compound, symmetry, theory, result
BaVWO6, C2, HSE06, maximum absolute local magnetic moment on V (atomic-sphere integration) 0.79 μB
Ni3Au2Sn2, R-3m, HSE06, calculated bandgap energy 0.00 eV
C13H12ClCuN9S, Cmc2_1, r²SCAN+rVV10, distance to the convex hull 192 meV per atom; atomization energy per atom 4.93 eV atom⁻¹; ρ 1.89 g/cc
Nb4AuZnC2, P-6m2, r2SCAN, calculated Eg^SOC 0.00 eV
TiNb11, Cmmm, r2SCAN, colour parameter L* 78; a* coordinate in CIELAB color space 2; CIELAB yellow-blue coordinate b* -3; chroma C* 3
Ba2NiRhZn6, R-3m, r2SCAN, reflection dip wavelength λ_dip 720 nm; reflectance at the local minimum of the reflection spectrum 42 %
KMnSb, P4/nmm, r²SCAN+rVV10, absolute value of eQV_zz/h at the manganese nucleus 11.2 MHz; position of the highest-frequency peak in the manganese NQR spectrum 3.35 MHz; electric field gradient Vzz at Sb -0.37 ×10²¹ V/m²; electric field gradient asymmetry η at the antimony nucleus 0.00; absolute value of eQV_zz/h at the antimony nucleus 4.87 MHz; position of the highest-frequency peak in the antimony NQR spectrum 1.46 MHz
Li2Mn3Cl8, Cmce, r²SCAN+U, maximum sphere-projected spin moment 4.50 μB; average spin splitting in the highest 1 eV of occupied states 0.010 eV; average spin splitting in the lowest 1 eV of unoccupied states 0.003 eV; energy of the most stable non-altermagnetic spin configuration with respect to the most stable altermagnetic one -0.2 meV per magnetic atom